formula; space group; system; theory; remark; result
MoFe2Al; I4/mmm; -1.5% biaxial strain in the (001) plane; DFT (r2SCAN); -; "density of states within about 0.4 eV of the Fermi level 0.567 states/eV per atom; largest spin moment on one atom 2.170 μB; energy relative to the unstrained cell 5.243 meV/atom; mean in-plane stress, positive in tension -4.361 GPa"
BaCaMn2O6; Fm-3m; -; PET-OMat-S (machine-learned potential); not the ground state; "longitudinal speed of sound in a polycrystal 6.533 km/s; transverse speed of sound in a polycrystal 3.937 km/s; elastic Debye temperature 566.2 K"